First-principles data

amorphous SiO<sub>2</sub> slab bearing 4.1 OH per square nanometer of surface, band of the bend of OH bonded to Hf and Si (the lower in wavenumber of 2 such; one mode per cell) at the reacting site before the step (O)2HfCl2* + H2O → (O)2HfCl(OH)* + HCl (earlier: HfCl4 binds at O-H and loses Cl as HCl, then the grafted group loses Cl as HCl to another O-H), 1.5 nm² cell
functional: rev-vdW-DF2
remark: such values missed their lab check in r2SCAN+rVV10; one small patch, and a learned potential made the glass; less sure, as it couples to atoms that were held
harmonic frequency: 496 cm^-1